At the r²SCAN on HSE06 geometries level, a Cu-on-Si substitution (Cu_{Si}) in 4H-CSi (4H polytype, charge 0, spin 3/2, on the hexagonal site of Si, about C3v symmetry, nucleus: C with 4 Si at 1.88 to 1.89 Å, 4.76 Å from the atom with the most spin, mean of 6 alike) (remark: in a test radical the isotropic part was over 25% off the all-electron value) shows an isotropic ¹³C hyperfine coupling a of 4.52 MHz and an axial ¹³C hyperfine coupling b (A∥ = a + 2b) of 1.67 MHz.